Calculations on AlMe2(OiPr) adsorbed on bare β-Ga2O3(010) (intact molecule, surface coverage 0.73 nm^-2) with ωB97M-V//r2SCAN+rVV10 (remark: not checked against measurements; counts from the monomer, though the vapour can be largely dimers; the surface is metastable, as it has a lower form; at best metastable, as a reacted form is lower in r2SCAN+rVV10) yield an adsorption energy, defined as E(adsorbate/surface) − E(surface) − E(free adsorbate) of -4.36 eV.
With HSE06, we obtain for O interstitial defect near the interface between SiO2 and the underlying Si3N4 (amorphous Si3N4 layer, 1.5 Å away from interface 2, bonded to 3 silicon atom(s) when the charge is +2 and 2 when it is -2) (remark: one site in one model; the defect moves or rebonds away from this site; its depth differs with its charge) a total spin moment in charge state -1 of 1 μB, a d_min of the O atom (bond to Si, q = -1) of 1.617 Å, an IAO charge of the O atom, charge state -1 of -0.90 e and a Hirshfeld spin population of the most spin-polarized atom, O, charge state -1 of 0.45 μB.
Calculations on sphalerite-structure AlN:Y (25 at.% of cations) (cell and ions relaxed to zero stress, single Al36Y12N48 SQS cell) with LDA (remark: not checked against measurements) yield a relative energy with respect to the wurtzite phase of -50.3 meV per formula unit.
With DD-PBE0 on HSE06 geometries, we obtain for a Mg–S defect pair (MgSi–SC) in 4H-SiC (4H polytype, charge +1, spin 1/2, on the quasi-cubic site of C and the quasi-cubic site of Si, about C1 symmetry, nucleus: Si with 4 C at 1.85 to 1.90 Å, 1.85 Å from the atom with the most spin) a spin density integrated over the atom's Voronoi cell of 0.002 electrons.
Calculations on a Hf atom (bonded to 7 O at 2.04 to 2.36 Å; 3.1 Å from the defect's centre; 3.0 Å into the amorphous HfO2 from the interface) at an O vacancy with added 2 H (charge 0; at the interface) in a stack of HfO2/Si(001) with HSE06 ΔSCF (remark: atoms' shifts narrowly missed their lab check; one small model of the interface; the frozen core made Hf's shifts 21% too large in test molecules) yield a ΔBE (Hf 4f, same atom, with defect minus without) of -0.12 eV.
Calculations on the reaction SiH3N(CH3)2* → SiH2N(CH3)2* + H* on Si-terminated IrSi(011) (axes b < a < c) precovered with 3.8 N(CH3)2 per nm² (simulation cell of 1.57 nm² in the surface plane) with optB88-vdW//rev-vdW-DF2 (remark: the same calculation in rev-vdW-DF2 missed its lab check on clean surfaces' barriers; the layer rearranges into a higher form than its reference, and a lower one may exist; any barrier to entering the layer is left out) yield an ETS − E(gas-phase reactant) of -0.31 eV.
With PBEsol ΔSCF on r2SCAN+rVV10 geometries, we obtain for a C atom (in C5H5; bonded to H and 2 C; C-C 1.41 to 1.45 Å; one of 2 alike) of the adsorbed product of the step MgCp2 → Mg(C5H5)* + C5H5* on bare Ge(100) slab with p(2×2) dimer buckling (surface coverage 0.78 nm⁻²) (remark: not checked against measurements; the product may have lower forms) a C 1s XPS chemical shift vs. C bonded to H, 2 C and Mg in gaseous Cp2Mg of -0.76 eV.
Calculations on P on In's site next to Si on In's site in zinc-blende InP [F-43m] (charge +2, spin 1/2, about Cs symmetry, nucleus: Si with 4 P at 2.28 to 2.30 Å, part of the defect, 2.28 Å from the atom with the most spin) with PBEsol on HSE06 geometries yield a spin density integrated over the atom's Voronoi cell of 0.045 electrons.
With DD-PBE0 on HSE06 geometries, we obtain for a Hf–Zr defect pair (HfAl–ZrAl) in aluminum nitride (AlN) (charge -1, spin 1/2, about Cs symmetry, nucleus: N with 3 Al at 1.87 to 1.88 Å, 1 Hf at 2.14 Å and 1 Zr at 2.67 Å, 2.67 Å from the atom with the most spin) an isotropic ¹⁴N hfcc of 0.83 MHz, a nitrogen-14 anisotropic hyperfine parameter (A∥ − a)/2 of 1.64 MHz, an e²Qq/h (¹⁴N) of -1.06 MHz and a spin density integrated over the atom's Voronoi cell of 0.053 electrons.
Calculations on H(ads) on NbSi2(10-12) (Si termination, Nb precoverage 16.9 nm⁻²) (simulation cell of 1.53 nm² in the surface plane) with r2SCAN+rVV10//rev-vdW-DF2 (remark: the same calculation in rev-vdW-DF2 missed its lab check on clean surfaces; the surface itself rearranges; the layer rearranges into a lower form than its reference; an adsorbed state may be short-lived; the layer is metastable) yield a formation energy referenced to gas-phase H2 of -1.03 eV and a change in adsorption energy relative to the clean surface (positive = weaker binding) of -0.48 eV.
With r2SCAN on HSE06 geometries, we obtain for an Au–Cr defect pair (Au_Si–Cr_i) in Si (charge 0, spin 3/2, about C3v symmetry, nucleus: Cr with 9 Si at 2.51 to 2.75 Å and 1 Au at 2.61 Å, part of the defect and with the most spin) (remark: transition-metal guests' couplings missed their lab check; may be spin-contaminated; sensitive to the k-mesh; the orbital term is left out, and may be large; in a test radical the isotropic part was over 25% off the all-electron value) an A_iso(⁵³Cr) of -3.84 MHz and a b(⁵³Cr) (hyperfine convention A∥ = a_iso + 2b) of 0.76 MHz.
Calculations on a Si dangling bond (backed by three Si) near the interface of SiO2 on Si(001) (model 3) (0.8 Å into the Si from interface 2, total charge 0, reaction: Si• + HF → Si-F + H) with RPBE (remark: one path at one site in one model; the released atom ends up bonded, not free; not checked against measurements) yield an energy of the initial state with respect to the neutral dangling bond plus free HF of 0.38 eV and a relative energy of the transition state (zero: separated neutral dangling bond and HF gas molecule) of 1.30 eV.
With LAK ΔSCF on r2SCAN geometries, we obtain for an In atom (neighbours O at 2.12, 2.18, 2.21, 2.25 and 2.26 Å; H at 1.95 Å; nearest metal In at 3.10 Å; 1.95 Å from the defect) at an O vacancy holding one H (charge +1; as H on metal; the missing O was bonded to 4 In; nearest metals In at 2.0 Å, In at 2.0 Å, In at 2.3 Å, In at 3.6 Å and In at 3.6 Å) in In-Ga-Zn oxide (amorphous, 5:1:3 metal atomic ratio) (remark: not checked against measurements; a learned potential made the glass; without the cell's charged background, about 0.2 eV higher per unit of positive charge) an In 3d core-level binding energy shift relative to the In average in the defect-free film of 0.24 eV.
With PBEsol on r2SCAN geometries, we obtain for Rh substituting for Hf (RhHf) in hafnium boride (HfB2) [P6/mmm, #191] (Δμi ≤ 0 and vacancy E_f ≥ 0 as the only bounds on the rich limits, no limits from other compounds) (remark: not checked against measurements; may not be converged with the cell's size) a dissolution energy of Rh from bulk Rh (Hf-rich) of 4.87 eV and a dissolution energy of Rh from bulk Rh (B-rich) of 1.63 eV.
Calculations on Al-doped monoclinic HfO2 (P21/c) with Al on 12.5% of cation sites and charge-compensating vacancies on 3.12% of O sites (epitaxial constraint: polar phase (111), biaxial strain -2%, orientation of lowest energy for this phase, 1 SQS, Hf28Al4O62) with r2SCAN+rVV10 yield a mean bond length at O sites of 2.066 Å.
With r2SCAN molecular dynamics, we obtain for one impact of a neutral 25 eV Ar atom on GaN(0001), with three Cl for every four top Ga atoms (incident along the normal, on a line that passes 1.42 Å from Cl 1.8 Å above the top and 0.16 Å from Ga 0.1 Å below the top, slab at 0 K, depths below the host's highest atom, negative above it) (remark: one trajectory, not a mean) a ΔE_pot(t = 42.8 fs) of 9.63 eV, a ΔE_pot(t = 49.3 fs) of 11.16 eV, a ΔE_pot(t = 81.9 fs) of 13.68 eV, a ΔE_pot(t = 118.4 fs) of 14.04 eV, a ΔE_pot(t = 152.1 fs) of 10.69 eV and a ΔE_pot(t = 185.8 fs) of 8.43 eV.
With optB88-vdW//rev-vdW-DF2, we obtain for the reaction AlH3Cl* + ZrCl3* → ZrHCl3* + AlH2Cl* on Al-terminated D023-ZrAl3(110) (remark: the same calculation in rev-vdW-DF2 missed its lab check) an activation energy relative to the separately adsorbed reactants of 0.12 eV.
With HSE06, we obtain for Pd substituting for Ti (PdTi) in tetragonal SrTiO3 (charge -1, spin 1/2, about C1 symmetry, nucleus: Ti with 6 O at 1.80 to 2.06 Å, 3.91 Å from the atom with the most spin) (remark: not checked against measurements; some of the distortion may be the host's own) a ⁴⁷Ti QCC of -26.5 MHz and an asymmetry parameter η of 0.14.
Calculations on the gas-phase adduct of RhH(CO)3 with N2H4 preceding oxidative addition to form RhH(NH2)2(CO)3 (2S+1 = 1) with ωB97X-D3(BJ) yield an entropy relative to the separated reactants at 298 K and 1 bar of -155.3 J/(mol K) and a net charge of the first reactant fragment from Hirshfeld population analysis of -0.19 e.
Calculations on c-Ge (Fd-3m) at a substitutional Cd doping level of 6.8×10²⁰ cm⁻³ (atomic fraction 1.56%) (periodically repeated neutral dopants, lattice constants fixed at the undoped r2SCAN values, no SOC, L-point conduction band edge) with TASK on r2SCAN geometries (remark: not checked against measurements) yield a Fermi level depth below the valence band maximum (undoped host, rigid-band approximation, same hole concentration) of 0.543 eV and a rigid-band DOS at EF of the host at the same p-type carrier concentration of 4.4e+21 per eV per cm³.
Calculations on the aqueous cleavage of the Si-N bond of Si(OPO(OH)2)(OH)2-NHSiH3 (a cluster model of nitride in phosphoric acid) by H3PO4 with H3O⁺ (3 further explicit waters, etchant at 1 mol/L, its parts already together, associative path) with ωB97M-V/C-PCM//B3LYP-D4 (remark: this method missed its lab check; the change with temperature is unreliable; ωB97M-V's Si-N barriers are far below those from measured etch rates) yield a decadic logarithm of the Eyring–Polanyi rate per bond in s⁻¹ at 80 °C with the pre-formed etchant complex at 1 mol dm⁻³ of 6.2 and a decadic logarithm of the Eyring–Polanyi rate per bond in s⁻¹ at 160 °C with the pre-formed etchant complex at 1 mol dm⁻³ of 5.2.
With r2SCAN-D4//ωB97X-D3(BJ), we obtain for the gas-phase reaction Ru(dmpd)2 + Si(NH2)4 → Ru(dmpd)(NH2) + Si(NH2)3(CH(C(CH2)(CH3))2) (second reactant: a molecular model of an amino group; surface modeled: silicon nitride; dmpd: 2,4-dimethylpentadienyl) (remark: not checked against measurements; the saddle lies below the separated products; another of the model's groups binds in the highest saddle, which may lie too low; a lower saddle may exist) an enthalpy of activation at 298 K (singlet pathway, from separated reactants) of 188.3 kJ/mol.
Calculations on the O atom (of those within 4 Å) whose 1s level changes most at an O vacancy holding one H (charge +1) in In-Ga-Zn oxide (amorphous, 2:1:2 metal atomic ratio) with HSE06 ΔSCF on r2SCAN geometries (remark: not checked against measurements; a learned potential made the glass; some sites include a lasting rearrangement of the glass) yield a 1σ spread of the O 1s core-level binding-energy shift over 21 sites of 0.36 eV.
Calculations on a Ge–Zr defect pair (GeY–ZrY) in bixbyite Y2O3 (charge 0, on the Y site with 6 O at 2.28 Å and the Y site with 6 O at 2.25 to 2.33 Å, atom: O with 1 Zr at 2.10 Å and 2 Y at 2.20 to 2.21 Å, 2.1 Å from the defect) with r²SCAN yield a ground-state partial charge on oxygen from Bader analysis of -1.39 e and a change in O Bader charge relative to the perfect crystal of 0.08 e.
Calculations on the gas-phase protolysis InCl3 + CH3C(O)OH → In(CH3C(O)O)Cl2 + HCl with ωB97X-D3(BJ) yield an In-O bond length in the first product (bond formed by the reaction) of 2.16 Å, an In-O Mayer BO (bond formed, product 1) of 1.01, a Hirshfeld atomic charge of indium in product 1 of 0.69 e, a length of the newly formed H–Cl bond in the second product of 1.28 Å and a MBO(H–Cl) for the new bond in the second product of 0.99.
With RPBE on rescaled r2SCAN geometries, we obtain for interstitial He in OsAl [Pm-3m] (under 1 bar of He, if no compound forms) (remark: not checked against measurements) a common logarithm of the equilibrium He-to-host atom ratio in solid solution at 100 °C of -74.0, a common logarithm of the equilibrium He-to-host atom ratio in solid solution at 400 °C of -43.7 and a common logarithm of the equilibrium He-to-host atom ratio in solid solution at 800 °C of -29.6.
Calculations on an O atom (neighbours Zn at 1.98 Å (which has 4 O), In at 2.08 Å (4 O), Ga at 2.20 Å (4 O), In at 2.39 Å (6 O); 1.7 Å from the defect) at an O vacancy with one H 4.0 Å away (charge 0; as H on metal; the missing O was bonded to 2 In and 2 Ga; the metals nearest to the vacant site are In at 1.7 Å, Zn at 1.8 Å, Ga at 2.2 Å, Ga at 3.2 Å and Ga at 3.6 Å) in In-Ga-Zn oxide (amorphous, 2:3:1 metal atomic ratio) with LAK on r2SCAN geometries (remark: a learned potential made the glass; it may ionize in a larger cell; this form is never the stable one in HSE06) yield a s-orbital spin population in the atom's PAW sphere of 0.006 electrons and a np↑ − np↓ within the atomic PAW sphere of 0.095 electrons.
Calculations on the reaction Si-O + H2 → Si-H + H-O of one molecule with one Si-O bond in Si4O5N2 in the amorphous state (for one representative 1.63 Å Si–O bond, attacked Si coordinated by 2 O and 2 N, leaving O by 2 Si, Si–O–Si angle 152°) with r2SCAN+rVV10 (remark: barely checked against measurements; a learned potential made the glass; probably about 0.2 eV too low, to judge by coupled cluster on molecules; the highest of 2 saddles) yield a reaction barrier measured from the free molecule and the empty glass of 2.74 eV and a transition-state energy above the molecule's lowest state beside the bond of 2.88 eV.
Calculations on the gas-phase ligand exchange ZnCl2 + SiH(CH3)3 → ZnHCl + SiCl(CH3)3 with ωB97M-V//ωB97X-D3(BJ) yield a transmission coefficient κ (Eckart tunneling, highest TS, 100 °C) of 1, a transmission coefficient κ (Eckart tunneling, highest TS, 200 °C) of 1, a transmission coefficient κ (Eckart tunneling, highest TS, 300 °C) of 1 and a transmission coefficient κ (Eckart tunneling, highest TS, 400 °C) of 1.
Calculations on the aqueous oxidation of the Ge-H bond of GeH3-H by ClO⁻ (3 further explicit waters, etchant at 1 mol/L, one-step oxidation) with ωB97M-V/SMD//B3LYP-D4 (remark: this method missed its lab check; B3LYP-D4 and ωB97M-V disagree, so the saddle may be misplaced; only the oxidant's O transfer was searched, and its Cl transfer may be much faster; ωB97M-V's barriers for Ge and SiGe are far above those from measured etch rates) yield a gas-phase electronic contribution to ΔG‡ at 25 °C of 67.2 kJ/mol, a continuum solvation correction ΔΔG_solv to the free-energy barrier at 25 °C of 20.5 kJ/mol, a vibrational zero-point term in the activation Gibbs energy at T = 25 °C of 1.8 kJ/mol, a thermal correction to ΔH‡ at 25 °C (ZPE not included) of -1.8 kJ/mol and a contribution of the entropy of activation to ΔG‡ at 25 °C (−TΔS‡) of 47.2 kJ/mol.
With PBEsol, we obtain for layered hexagonal (held flat) Al0.75Sc0.25N with Zr on 6.25% of the cation sites and compensating vacancies on 2.08% of the cation sites (clamped to the wurtzite phase's (0001) plane at 0% biaxial strain, one quasi-random Al32Sc12Zr3N48 cell) (remark: not checked against measurements) an a-axis lattice parameter of 3.284 Å and a c-axis lattice constant of 4.479 Å.
With G0W0@ωB97X-D3(BJ)//ωB97X-D3(BJ), we obtain for gaseous Ge(OEt)4 (name: tetraethoxygermane) a negative of the energy of occupied level 13 relative to vacuum, counted from the highest, degenerate levels grouped of 15.6 eV, a negative of the energy of occupied level 14 relative to vacuum, counted from the highest, degenerate levels grouped of 15.6 eV, a negative of the energy of occupied level 15 relative to vacuum, counted from the highest, degenerate levels grouped of 16.3 eV, a negative of the energy of occupied level 16 relative to vacuum, counted from the highest, degenerate levels grouped of 16.6 eV and a negative of the energy of occupied level 17 relative to vacuum, counted from the highest, degenerate levels grouped of 17.8 eV.